Calculated properties

- Hf2SSe2Te, sheet, -1.6% biaxial strain in its plane: MACE-MPA-0 (machine-learned potential) energy relative to the unstrained cell 4.512 meV/atom, mean in-plane stress, positive in tension -1.112 N/m